We ran r2SCAN meta-GGA on a (001)-oriented CuGeAs2 surface (space group I-42d) and found that its workfunction is 4.99 eV.
When the interface between NbTc and a-Al2O3 is calculated with r2SCAN meta-GGA (remark: a learned potential made the glass; this method failed a lab check: effective work function on HfO₂), the effective work function (EWF) is 4.02 eV.
We ran HSE06 with spin–orbit coupling on AlAs0.8125P0.1875/AlAs0.375P0.625 on GaP(001) and found that its conduction band offset of AlAs0.375P0.625 with respect to AlAs0.8125P0.1875 is -0.0601 eV, its valence band offset of AlAs0.8125P0.1875 with respect to AlAs0.375P0.625 is 0.280 eV, its calculated band gap of AlAs0.8125P0.1875 is 1.68 eV and its calculated band gap of AlAs0.375P0.625 is 1.90 eV.
When NdCd(100) [Pm-3m]/Ba2CaWO6(110) [I4/m] is calculated with r²SCAN+rVV10, the minimum interfacial distance is 2.48 Å and the interface dipole Δ is 0.617 eV.
We ran r²SCAN+rVV10 with HSE06 band edges on a RuTe2(110) [Pa-3]/Si(110) [Fd-3m] junction and found that its valence band offset of RuTe2 with respect to Si is -0.534 eV and its conduction band offset of RuTe2 with respect to Si is -0.949 eV.
We ran r²SCAN+rVV10 with HSE06 band edges on an YNiSb(110) [F-43m]/NaI(110) [Fm-3m] junction, lattice match 2 and found that its valence band offset of YNiSb with respect to NaI is 3.26 eV and its conduction band offset of YNiSb with respect to NaI is -0.808 eV.
We ran r²SCAN+rVV10 on GaO2H(100) [Pnma]/MoTe2(0001) [P63/mmc] and found that its work of separation per unit area is 0.323 J m⁻², its minimum interfacial distance is 3.31 Å and its interface dipole Δ is 0.0137 eV.
We ran r²SCAN+rVV10 on P63/mmc MnBi(10-10) on Fm-3m Cu(110) and found that its work of separation per unit area is 1.95 J m⁻², its minimum interfacial distance is 2.67 Å and its Φ(MnBi) − Φ(Cu) is -0.122 eV.
We ran r²SCAN+rVV10 with HSE06 band edges on P63/mmc InGaO3(11-20) on Fm-3m MgO(100) and found that its valence band offset of InGaO3 with respect to MgO is -0.235 eV and its conduction band offset of InGaO3 with respect to MgO is -3.63 eV.
We ran r²SCAN+rVV10 on Na(110) [Im-3m]/Nb2B3(111) [Cmcm] and found that its work of separation per unit area is 1.31 J m⁻², its minimum interfacial distance is 2.62 Å and its Φ(Na) − Φ(Nb2B3) is -1.36 eV.
We ran HSE06 with spin–orbit coupling on the ZnO–MgxZn1−xO (x = 0.375) heterointerface grown on GaN(0001) and found that its conduction band offset of Mg0.375Zn0.625O with respect to ZnO is 0.500 eV, its calculated band gap of ZnO is 2.46 eV and its calculated band gap of Mg0.375Zn0.625O is 3.33 eV.
We ran r²SCAN+rVV10 with HSE06 band edges on a La2Si2O7(001) [P21/c]/CrCl3(0001) [R-3] junction and found that its valence band offset of La2Si2O7 with respect to CrCl3 is 1.58 eV and its conduction band offset of La2Si2O7 with respect to CrCl3 is 4.62 eV.